Computed values

Formula  Symmetry  Case  Method  Remark  Result
ferroelectric orthorhombic HfO2  -  substitutional scandium on the hafnium site adjacent to substitutional fluorine on the oxygen site, charge +1, spin 1/2, on the O site with 3 Hf at a mean 2.10 Å, about C1 symmetry, nucleus: O with 3 Hf at 2.06 to 2.14 Å, 2.67 Å from the atom with the most spin  PBEsol on HSE06 geometries  a lower, rearranged state exists; the electron may be partly the host's own  ¹⁷O hyperfine coupling (Axx + Ayy + Azz)/3 -3.79 MHz; anisotropic part b of the ¹⁷O hyperfine interaction (A∥ = a_iso + 2b) -11.3 MHz; ¹⁷O quadrupolar coupling constant CQ 0.85 MHz; Voronoi spin population of the atom 0.071 electrons
beta-Ga2O3  C2/m  Au on Ga's site, charge +1, spin 1/2, on the Ga site with 6 O at a mean 2.00 Å, about C1 symmetry, nucleus: O with 3 Ga at 1.92 to 2.15 Å and 1 Au at 2.03 Å, 2.03 Å from the atom with the most spin  r2SCAN on HSE06 geometries  in a test radical the isotropic part was over 25% off the all-electron value  ¹⁷O hyperfine coupling (Axx + Ayy + Azz)/3 -14.8 MHz; anisotropic part b of the ¹⁷O hyperfine interaction (A∥ = a_iso + 2b) -5.37 MHz
alpha-Al2O3  R-3c  oxygen vacancy defect adjacent to substitutional yttrium on the aluminum site, charge -1, spin 1/2, about C1 symmetry, nucleus: O with 4 Al at 1.84 to 2.05 Å, 2.99 Å from the atom with the most spin  DD-PBE0 on HSE06 geometries  -  ¹⁷O hyperfine coupling (Axx + Ayy + Azz)/3 -57.3 MHz; anisotropic part b of the ¹⁷O hyperfine interaction (A∥ = a_iso + 2b) -5.14 MHz; ¹⁷O quadrupolar coupling constant CQ 2.59 MHz; Voronoi spin population of the atom 0.042 electrons
periclase (MgO)  -  substitutional titanium on the magnesium site adjacent to substitutional boron on the magnesium site, charge +1, spin 1, about C1 symmetry, nucleus: O with 4 Mg at 2.01 to 2.08 Å and 1 Ti at 2.08 Å, 2.08 Å from the atom with the most spin  PBEsol on HSE06 geometries  -  ¹⁷O hyperfine coupling (Axx + Ayy + Azz)/3 0.76 MHz; anisotropic part b of the ¹⁷O hyperfine interaction (A∥ = a_iso + 2b) -1.59 MHz; ¹⁷O quadrupolar coupling constant CQ 1.60 MHz; Voronoi spin population of the atom 0.024 electrons
rutile TiO2  P42/mnm  Co on Ti's site, charge +2, spin 3/2, about Cs symmetry, nucleus: O with 3 Ti at 1.94 to 1.97 Å, 3.31 Å from the atom with the most spin, mean of 2 alike  HSE06  a lower, rearranged state exists  ¹⁷O hyperfine coupling (Axx + Ayy + Azz)/3 -1.12 MHz; anisotropic part b of the ¹⁷O hyperfine interaction (A∥ = a_iso + 2b) -1.19 MHz; ¹⁷O quadrupolar coupling constant CQ 1.72 MHz; quadrupole asymmetry parameter 0.89; Voronoi spin population of the atom 0.018 electrons; PAW-sphere s spin population of the atom 0.001 electrons
ZrHfO4  Pc  substitutional scandium on the hafnium site adjacent to substitutional lanthanum on the hafnium site, polar orthorhombic phase, Hf and Zr in alternate (001) planes, charge -1, spin 1/2, about C1 symmetry, nucleus: O with 2 Hf at 2.05 to 2.15 Å and 1 Zr at 2.15 Å, 4.55 Å from the atom with the most spin  DD-PBE0 on HSE06 geometries  this charge is never the stable one  ¹⁷O hyperfine coupling (Axx + Ayy + Azz)/3 -4.06 MHz; anisotropic part b of the ¹⁷O hyperfine interaction (A∥ = a_iso + 2b) -4.49 MHz; ¹⁷O quadrupolar coupling constant CQ 1.50 MHz; Voronoi spin population of the atom 0.025 electrons
antiferrodistortive TiSrO3  -  substitutional iridium on the titanium site, charge +1, spin 1, about C1 symmetry, nucleus: O with 1 Ti at 1.94 Å, 1 Ir at 1.98 Å and 2 Sr at 2.68 to 2.69 Å, 1.98 Å from the atom with the most spin  DD-PBE0 on HSE06 geometries  some of the distortion may be the host's own  ¹⁷O hyperfine coupling (Axx + Ayy + Azz)/3 -0.74 MHz; anisotropic part b of the ¹⁷O hyperfine interaction (A∥ = a_iso + 2b) -3.98 MHz; ¹⁷O quadrupolar coupling constant CQ -5.45 MHz; Voronoi spin population of the atom 0.047 electrons
monoclinic ZrO2  P2_1/c  oxygen self-interstitial adjacent to substitutional silicon on the zirconium site, charge -1, spin 1/2, about C1 symmetry, nucleus: O with 1 O at 1.99 Å and 3 Zr at 2.16 to 2.17 Å, 1.99 Å from the atom with the most spin  HSE06  this charge is never the stable one  ¹⁷O hyperfine coupling (Axx + Ayy + Azz)/3 -65.8 MHz; anisotropic part b of the ¹⁷O hyperfine interaction (A∥ = a_iso + 2b) -77.2 MHz; ¹⁷O quadrupolar coupling constant CQ -6.14 MHz; quadrupole asymmetry parameter 0.14; Voronoi spin population of the atom 0.469 electrons; PAW-sphere s spin population of the atom 0.011 electrons